* rhombohedral Co2FeHf (space group R-3m): r2SCAN number of electrons in occupied 5d states per Hf atom 3.2, occupied Hf 5d band center relative to the Fermi level -2.79 eV, number of electrons in occupied 3d states per Fe atom 6.7, occupied Fe 3d band center relative to the Fermi level -3.08 eV, number of electrons in occupied 3d states per Co atom 7.8, occupied Co 3d band center relative to the Fermi level -2.61 eV
* Ca8Ag2Au (space group C2/m): r2SCAN VLT (10 nm film) 56 %, width of the hyperbolic frequency range 0.00 eV, mean ε2 over 800–2500 nm (interband only, no Drude term) 33